Calculated properties

rev-vdW-DF2 gives ZrTi3Si8 in Amm2 a computed energy band gap of 0.00 eV.
PBE0@PBE gives SnSiO4 in P-421m a computed energy band gap of 4.75 eV.
optB88-vdW gives HfTi4Se10 in P-3m1 (+1.5% uniaxial deformation along [1-100]) a computed energy band gap of 0.00 eV.
DFT-PBE gives CsNaPb2Br6 in P4/mmm a computed energy band gap of 1.71 eV.
DFT (LDA) gives Ca2FeSnO6 in P4/mmm (constrained to the Sr2FeSnO6 lattice) a computed energy band gap of 0.00 eV.
r2SCAN+rVV10 predicts that BiGaSe2Te in R3m (remark: doubtful: the gap is so narrow that the bands may be crossed or inverted) has a computed energy band gap of 0.14 eV.
DFT-r2SCAN predicts that Ti2N2O in Cmc21 (-1.5% uniaxial deformation along [100]) has a computed energy band gap of 2.46 eV.
revPBE predicts that WMo2 in Fmmm has a computed energy band gap of 0.00 eV.